| crystal | symmetry | case | method | result |
|---|---|---|---|---|
| monoclinic BaBiO3 | C2/m | -2% biaxial strain in the (001) plane | SevenNet-l3i5 (machine-learned potential) | E_strain 7.027 meV per atom; mean in-plane normal stress in the tension-positive convention -3.302 GPa |
| 1T-platinum disulfide | P-3m1, #164 | +1.5% shear deformation between [1-100] and [0001] | GFN1-xTB (tight binding) | E_strain -59.20 meV per atom; shear stress 1.731 GPa |
| B3NP2 | Imm2 | +3.6% uniaxial strain along [001] | r2SCAN | E_strain 15.39 meV per atom; σ (uniaxial, tension positive) 14.57 GPa |
| As2BrClSr4 | P2/m, #10 | -1% isotropic strain within the (100) plane | PBEsol | E_strain 1.296 meV per atom; mean in-plane normal stress in the tension-positive convention -0.676 GPa |
| Hf2HgPt2Zn | C2/m, #12 | -0.8% isotropic strain within the (001) plane | SevenNet-l3i5 (machine-learned potential) | E_strain 1.048 meV per atom; mean in-plane normal stress in the tension-positive convention -1.137 GPa |
| BeHgS2 | Cm, #8 | (001)-plane biaxial strain: +1.5%, cell clamped out of plane | r2SCAN | E_strain 4.186 meV per atom; mean in-plane normal stress in the tension-positive convention 2.234 GPa |
| Ir3Mg | Imm2, #44 | (001)-plane biaxial strain: -2.25%, cell clamped out of plane | PET-OMat-S (machine-learned potential) | E_strain 29.78 meV per atom; mean in-plane normal stress in the tension-positive convention -15.25 GPa |
| cubic perovskite CsF3Hg | - | (111)-plane biaxial strain: -3.6%, cell clamped out of plane | PBEsol+D3(BJ) | E_strain 24.93 meV per atom; mean in-plane normal stress in the tension-positive convention -6.670 GPa |
| C2O6SrZn | R-3, #148 | +0.75% isotropic strain within the (10-10) plane | BLYP | E_strain 0.398 meV per atom; mean in-plane normal stress in the tension-positive convention 0.741 GPa |
| MgZnO2 | Cmmm | -0.75% biaxial strain in the (001) plane | PET-OMAD-S (machine-learned potential) | E_strain 0.533 meV per atom; mean in-plane normal stress in the tension-positive convention -0.900 GPa |
| C2InKO6 | R-3, #148 | +1.6% isotropic strain within the (0001) plane | r²SCAN+D3(BJ)-ATM | E_strain 2.305 meV per atom; mean in-plane normal stress in the tension-positive convention 1.792 GPa |
| CFO3RbSr | P-6m2, #187 | +1% isotropic strain within the (10-10) plane | r²SCAN+D3(BJ)-ATM | E_strain 1.038 meV per atom; mean in-plane normal stress in the tension-positive convention 0.988 GPa |